Computed values

B3LYP-D4/C-PCM predicts that Si–O bond cleavage in Si(OH)F₂-OH by F⁻ in aqueous solution (3 further explicit waters, etchant at 1 mol/L, associative path) (remark: this method missed its lab check) has a Gibbs free energy increase at 25 °C between the two points that define the ωB97M-V barrier of 73.1 kJ mol⁻¹. B3LYP-D4/C-PCM predicts that the aqueous cleavage of the Si-Si bond of SiF-Si at a corner of a ten-atom cage cut from silicon and capped with H, as on a (111) face (a cluster model of silicon) by acid hydrolysis with H3O⁺ (3 further explicit waters, etchant at 1 mol/L, associative path) (remark: this method missed its lab check; rough, as its top isn't a saddle; a lower path may exist; probably too high, as the hydronium must stay beside the bond) has a Gibbs free energy increase at 25 °C between the two points that define the ωB97M-V barrier of 180.7 kJ mol⁻¹. B3LYP-D4/C-PCM predicts that HCl attack on a Ge(OH)F₂-OSiH₃ cluster representing oxidized SiGe with Ge–O bond rupture in aqueous medium (3 further explicit waters, etchant at 1 mol/L, its parts already together, associative path) (remark: this method missed its lab check; another path, with a much lower barrier, may be taken instead) has a Gibbs free energy increase at 25 °C between the two points that define the ωB97M-V barrier of 34.6 kJ mol⁻¹. B3LYP-D4/C-PCM predicts that Si–O bond scission by water in the low-k SiOCH cluster model Si(CH₃)F₂–OSiH₃ under aqueous conditions (3 further explicit waters, in pure water, associative path) (remark: this method missed its lab check) has a Gibbs free energy increase at 25 °C between the two points that define the ωB97M-V barrier of 74.8 kJ mol⁻¹.